{"compound": "CaSr2Ba3", "space_group": "Pm, No. 6", "method": "PBEsol", "D_calc [g/cc]": 3.285, "mean nearest-neighbour distance [Å]": 4.158, "a [Å]": 7.263, "unit cell dimension b [Å]": 6.894, "c-axis lattice parameter [Å]": 7.295, "conventional-cell β [deg]": 119.8}
{"compound": "ScLiI4", "space_group": "C2/m, No. 12", "system": "2D sheet, 2-layer-thick film", "method": "sX-LDA", "conduction band minimum below the vacuum level [eV]": 4.44}
{"compound": "Al3Sr3Ge2SbO14", "space_group": "P321, No. 150", "system": "substitutional Na impurity at the Sr site (NaSr), sublattice concentration 1/6", "method": "r²SCAN", "cell spin magnetic moment [μB]": 1, "largest local magnetic moment (spin contribution) [μB]": 0.106}
{"compound": "Cu13Pt2 (100)", "space_group": "P-1, No. 2", "system": "10.6 Å thick film", "method": "PBEsol", "surface energy per unit area [J m-2]": 1.94}